Computed values

1. Ag3Pb (space group Pm-3m): PBE mixing energy relative to Pb and Ag in the Fm-3m structure 88.15 meV per atom, GH 15.89 GPa, polycrystalline Young's modulus (Hill) 44.16 GPa, maximum zone-centre vibrational frequency of the computational cell 118.5 cm-1, Poisson's ratio (Hill) 0.390, speed of sound (longitudinal, polycrystalline) 2.884 km s⁻¹